{"formula": "GaF3(01-12) at its fivefold site", "case": "reaction Ga* + F* + CF3COOH(g) → Ga(CF3COO)* + HF(g) at a top Ga atom (originally bonded to 5 F), 2.01 nm² cell", "xc": "r²SCAN+rVV10", "remark": "not checked against measurements", "reaction energy of the ligand uptake step [eV]": -1.07}
{"formula": "amorphous ZrF₄ model", "case": "reaction Zr* + F* + H2(g) → ZrH* + HF(g) at a top Zr atom (originally bonded to 6 F), 1.39 nm² cell", "xc": "ωB97M-V//r²SCAN+rVV10", "remark": "not checked against measurements; one site of one small amorphous model", "reaction energy of the ligand uptake step [eV]": 2.03}
{"formula": "(101̄4) surface of MnCl₂", "case": "reaction Mn(SCH3)* + Cl* + CH3SH(g) → Mn(SCH3)2* + HCl(g) at a top Mn atom (originally bonded to 5 Cl), 1.58 nm² cell", "xc": "ωB97M-V//r²SCAN+rVV10", "remark": "not checked against measurements", "reaction energy of the ligand uptake step [eV]": 0.46}
{"formula": "m-HfO₂(1̄11) fluorinated to 18.3 F per nm²", "case": "reaction Hf(C2H5)2* + F* + C2H6(g) → Hf(C2H5)3* + HF(g) at a top Hf atom (originally bonded to 6 F; already out on the surface, 6.3 Å from its lattice site), in a rebuilt form of the surface, 1.31 nm² cell", "xc": "rev-vdW-DF2//r²SCAN+rVV10", "remark": "not checked against measurements; the surface has many rebuilt forms, and lower ones may exist; the surface is metastable, as it has a lower form", "reaction energy of the ligand uptake step [eV]": 2.56}
{"formula": "amorphous HfOF2", "case": "reaction Hf* + F* + Hacac(g) → Hf(acac)* + HF(g) at a top Hf atom (originally bonded to 6 F), 1.39 nm² cell", "xc": "RPBE//r²SCAN+rVV10", "remark": "not checked against measurements; one site of one small amorphous model", "reaction energy of the ligand uptake step [eV]": 0.09}
{"formula": "alpha-AlF₃ (011̄2) slab with one surplus AlF₃ formula unit on the surface", "case": "reaction Al* + N2H4(g) → Al(N2H4)* at the added Al atom (originally bonded to 5 F), 1.92 nm² cell", "xc": "ωB97M-V//r²SCAN+rVV10", "remark": "not checked against measurements; a state may be metastable", "reaction energy of the ligand uptake step [eV]": -2.18}
{"formula": "ScF3(100) at its sixfold site", "case": "reaction Sc* + F* + SiI4(g) → ScI* + SiFI3(g) at a top Sc atom (originally bonded to 6 F), 1.62 nm² cell", "xc": "rev-vdW-DF2//r²SCAN+rVV10", "remark": "not checked against measurements", "reaction energy of the ligand uptake step [eV]": -0.20}
{"formula": "bare rutile-phase TiO₂(110) slab", "case": "reaction Ti(OiPr)2* + iPrOH(g) → Ti(OiPr)3* + H* (on O) at a top Ti atom (originally bonded to 5 O), 1.15 nm² cell", "xc": "RPBE//r²SCAN+rVV10", "remark": "not checked against measurements; a state may be metastable; sensitive to the slab's thickness", "reaction energy of the ligand uptake step [eV]": -0.64}
{"formula": "(001) surface of SnF₄", "case": "reaction SnBr3* + F* + HBr(g) → SnBr4* + HF(g) at a top Sn atom (originally bonded to 6 F), 1.65 nm² cell", "xc": "RPBE//r²SCAN+rVV10", "remark": "not checked against measurements; a state may be metastable", "reaction energy of the ligand uptake step [eV]": -0.46}
{"formula": "SrF2(111)", "case": "reaction Sr* + TMEDA(g) → Sr(TMEDA)* (TMEDA = tetramethylethylenediamine) at a top Sr atom (originally bonded to 7 F), 1.29 nm² cell", "xc": "ωB97M-V//r²SCAN+rVV10", "remark": "not checked against measurements", "reaction energy of the ligand uptake step [eV]": -1.00}
{"formula": "(101̄4) surface of FeCl₂", "case": "reaction Fe* + pyridine(g) → Fe(py)* (py = pyridine) at a top Fe atom (originally bonded to 5 Cl), 1.50 nm² cell", "xc": "RPBE//r²SCAN+rVV10", "remark": "not checked against measurements; its electronic state is in doubt", "reaction energy of the ligand uptake step [eV]": -0.51}
{"formula": "amorphous SiO₂ at a free-OH density of 1.4 nm⁻²", "case": "reaction Si(OiPr)3* + iPrOH(g) → Si(OiPr)4* + H* (on O) at a top Si atom (originally bonded to 4 O), 1.45 nm² cell", "xc": "rev-vdW-DF2//r²SCAN+rVV10", "remark": "not checked against measurements; a state may be metastable; another Si also takes a fifth neighbour, which the equation doesn't show; one patch of a glass that a learned potential made; the site is in a strained three-membered ring; the surface is metastable, as it has a lower form", "reaction energy of the ligand uptake step [eV]": -0.37}
{"formula": "(101) surface of ZnF₂", "case": "reaction Zn* + F* + Hhfac(g) → Zn(hfac)* + HF(g) at a top Zn atom (originally bonded to 5 F), 1.32 nm² cell", "xc": "HSE06-D3(BJ)//r²SCAN+rVV10", "remark": "not checked against measurements", "reaction energy of the ligand uptake step [eV]": -0.51}
{"formula": "(110) surface of CuBr", "case": "reaction Cu(py)* + pyridine(g) → Cu(py)2* (py = pyridine) at a top Cu atom (originally bonded to 3 Br), 1.78 nm² cell", "xc": "RPBE//r²SCAN+rVV10", "remark": "not checked against measurements; the whole slab distorted, so it may not be the real surface", "reaction energy of the ligand uptake step [eV]": 0.33}
{"formula": "β-ZrF4(100) with one added ZrF4 unit", "case": "reaction ZrH2* + F* + H2(g) → ZrH3* + HF(g) at the added Zr atom (originally bonded to 6 F), 1.54 nm² cell", "xc": "HSE06-D3(BJ)//r²SCAN+rVV10", "remark": "not checked against measurements", "reaction energy of the ligand uptake step [eV]": 1.79}
{"formula": "chlorinated monoclinic HfO₂(1̄11) surface at a Cl coverage of 9.2 nm⁻²", "case": "reaction Hf(NH2)2* + Cl* + NH3(g) → Hf(NH2)3* + HCl(g) at a top Hf atom (originally bonded to 4 O and 3 Cl), 1.31 nm² cell", "xc": "rev-vdW-DF2//r²SCAN+rVV10", "remark": "not checked against measurements; includes the strain of a crowded layer; may include a rearrangement of the surface", "reaction energy of the ligand uptake step [eV]": 0.36}
{"formula": "(100) facet of δ-ZnCl₂", "case": "reaction Zn(tfac)* + Cl* + Htfac(g) → Zn(tfac)2* + HCl(g) (tfac = trifluoroacetylacetonate) at a top Zn atom (originally bonded to 4 Cl), 1.82 nm² cell", "xc": "ωB97M-V//r²SCAN+rVV10", "remark": "not checked against measurements; a state may be metastable", "reaction energy of the ligand uptake step [eV]": 0.38}
{"formula": "clean Cr₂O₃(011̄2)", "case": "reaction Cr(CH3COO)2* + CH3COOH(g) → Cr(CH3COO)3* + H* (on O) at a top Cr atom (originally bonded to 5 O), 1.32 nm² cell", "xc": "r²SCAN+rVV10", "remark": "not checked against measurements; a state may be metastable; the last uptake includes an O atom's return to its site", "reaction energy of the ligand uptake step [eV]": -2.50}
{"formula": "(0001) surface of LaF₃", "case": "reaction La(dmae)* + F* + Hdmae(g) → La(dmae)2* + HF(g) (dmae = 2-dimethylaminoethoxide) at a top La atom (originally bonded to 9 F), 1.33 nm² cell", "xc": "ωB97M-V//r²SCAN+rVV10", "remark": "not checked against measurements; a state may be metastable; crowded by its periodic images", "reaction energy of the ligand uptake step [eV]": -0.12}
{"formula": "clean (010) facet of β-Ga₂O₃", "case": "reaction GaCl3(NMe3)* + NMe3(g) → GaCl3(NMe3)2* at a top Ga atom (originally bonded to 3 O), 1.37 nm² cell", "xc": "HSE06-D3(BJ)//r²SCAN+rVV10", "remark": "not checked against measurements; a state may be metastable; the surface is metastable, as it has a lower form", "reaction energy of the ligand uptake step [eV]": -0.17}
{"formula": "clean MgO(100)", "case": "reaction Mg(OiPr)* + iPrOH(g) → Mg(OiPr)2* + H* (on O) at a top Mg atom (originally bonded to 5 O), 1.41 nm² cell", "xc": "RPBE//r²SCAN+rVV10", "remark": "not checked against measurements; a state may be metastable", "reaction energy of the ligand uptake step [eV]": -0.58}
{"formula": "(110) surface of MgF₂", "case": "reaction Mg* + en(g) → Mg(en)* (en = ethylenediamine) at a top Mg atom (originally bonded to 5 F), 1.58 nm² cell", "xc": "rev-vdW-DF2//r²SCAN+rVV10", "remark": "not checked against measurements", "reaction energy of the ligand uptake step [eV]": -2.42}
{"formula": "(110) surface of NiF₂", "case": "reaction Ni(hfac)* + F* + Hhfac(g) → Ni(hfac)2* + HF(g) at a top Ni atom (originally bonded to 5 F), 1.20 nm² cell", "xc": "RPBE//r²SCAN+rVV10", "remark": "not checked against measurements; crowded by its periodic images", "reaction energy of the ligand uptake step [eV]": 2.00}
{"formula": "F-terminated α-Al₂O₃(0001) (10.2 F/nm²)", "case": "reaction AlBr* + F* + SiBr4(g) → AlBr2* + SiFBr3(g) at a top Al atom (originally bonded to 3 F and 3 O), in a rebuilt form of the surface, 1.37 nm² cell", "xc": "ωB97M-V//r²SCAN+rVV10", "remark": "not checked against measurements; the surface has many rebuilt forms, and lower ones may exist", "reaction energy of the ligand uptake step [eV]": -0.08}